| crystal | case | functional | result |
|---|---|---|---|
| the transition state of the gas-phase ligand exchange CrO2Cl2 + Al(N(CH3)2)3 → CrO2(N(CH3)2)Cl + Al(N(CH3)2)2Cl | singlet path | ωB97X-D3(BJ) | length of the forming Al–Cl bond 2.88 angstrom; Mayer bond order of the developing aluminum–chlorine bond 0.13 |
| transition state for the gas-phase protolysis reaction AlCl3 + HBr → AlBrCl2 + HCl | reaction path with spin multiplicity 1 | ωB97X-D3(BJ) | bond-breaking Al···Cl distance 2.24 angstrom; Al–Cl Mayer BO (bond being broken) 0.78; bond-breaking H···Br distance 1.68 angstrom; H–Br Mayer BO (bond being broken) 0.49; length of the forming Al–Br bond 2.42 angstrom; Mayer bond order of the developing aluminum–bromine bond 0.72 |